First-principles data

When Ge3Si5 [Pm] is calculated with DFT-PBE, the average distance from Ge to its 4 nearest neighbors is 2.431 Å.
We ran DFT-PBEsol on monoclinic indium germanate and found that its average distance from Ge to its 4 nearest neighbors is 1.758 Å.
We ran DFT-PBEsol on triclinic SnSiGeO₆ [#1] (remark: doubtful) and found that its average distance from Ge to its 4 nearest neighbors is 1.752 Å.
When monoclinic ordered Sn₀.₂Si₀.₁Ge₀.₇ [#8] is calculated with DFT (r2SCAN), the average distance from Ge to its 4 nearest neighbors is 2.507 Å and the average distance from Si to its 4 nearest neighbors is 2.481 Å.
When Zr3SiGe2N8 [C2] is calculated with DFT-PBE, the average distance from Ge to its 4 nearest neighbors is 1.887 Å and the average distance from Si to its 4 nearest neighbors is 1.821 Å.
We ran DFT-PBEsol on monoclinic GeSi₂N₄ [#6] and found that its average distance from Ge to its 4 nearest neighbors is 1.812 Å.
When monoclinic SnGeSi₁₀ [#6] is calculated with DFT (r2SCAN), the average distance from Ge to its 4 nearest neighbors is 2.415 Å and the average distance from Sn to its 4 nearest neighbors is 2.551 Å.
When triclinic Ti₂SiGeN₄O₂ [#1] is calculated with DFT-PBEsol (remark: doubtful), the average distance from Ge to its 4 nearest neighbors is 1.818 Å.
We ran DFT-PBE on GeCSi6 [Pm] and found that its average distance from Ge to its 4 nearest neighbors is 2.313 Å and its average distance from C to its 4 nearest neighbors is 2.054 Å.
When Si2GeO6 [C2] is calculated with DFT-PBEsol, the average distance from Ge to its 4 nearest neighbors is 1.741 Å and the average distance from Si to its 4 nearest neighbors is 1.628 Å.
When Mg2GeSiN4 [Pc] is calculated with DFT-PBEsol, the average distance from Ge to its 4 nearest neighbors is 1.858 Å.
We ran DFT (r2SCAN) on monoclinic Sn₂GeCSi₈ [#8] and found that its average distance from Ge to its 4 nearest neighbors is 2.393 Å and its average distance from C to its 4 nearest neighbors is 2.174 Å.